At the DFT-PBEsol level, a neutral N-site vacancy (V_N) (next to 1 Si) in rhombohedral Hf3Si3N8 (space group #146) (28-site supercell) shows a total spin magnetic moment of the cell of 1 μB and a maximum site-projected spin moment of 0.230 μB. At the DFT-PBEsol level, a Fe substitutional on Ga (Fe_Ga) in a sheet of GaSe (substituted fraction x = 1/18) shows a total spin magnetic moment of the cell of 3 μB and a maximum site-projected spin moment of 2.560 μB. According to r2SCAN+rVV10, a neutral W vacancy in MoWSSe3 (space group P3m1) (24-atom cell) (remark: doubtful: the moment doesn't fit the electron count, so bands are partly filled on this k-mesh) has a total spin magnetic moment of the cell of 1.125 μB and a maximum site-projected spin moment of 0.116 μB. At the DFT-PBEsol level, a neutral H-site vacancy (V_H) (next to 2 Cs and 4 Rb) in cubic ordered Cs0.25Rb0.75H (space group #221) (32-site supercell) shows a total spin magnetic moment of the cell of 1 μB and a maximum site-projected spin moment of 0.018 μB. According to DFT-PBEsol, a neutral Bi-site vacancy (V_Bi) in cubic Na3BiSe4 (space group #217) (32-site supercell) (remark: doubtful) has a total spin magnetic moment of the cell of 0.046 μB and a maximum site-projected spin moment of 0.003 μB. According to WC, a neutral Sc-site vacancy (V_Sc) in rhombohedral ScAlO3 (space group #148) (40-site supercell) has a total spin magnetic moment of the cell of 3 μB and a maximum site-projected spin moment of 0.359 μB. According to DFT-PBE, a neutral Zr-site vacancy (V_Zr) (site 2 of 2) in tetragonal Zr2GeSiO8 (space group #82) (24-site supercell) has a total spin magnetic moment of the cell of 4 μB and a maximum site-projected spin moment of 0.593 μB. At the PW91 level, a Hg substitutional on In (Hg_In) (site 1 of 2) in trigonal In2Ga2Se3Te (space group #156) (substituted fraction x = 1/8) (remark: doubtful) shows a total spin magnetic moment of the cell of 0.000 μB and a maximum site-projected spin moment of 0.000 μB.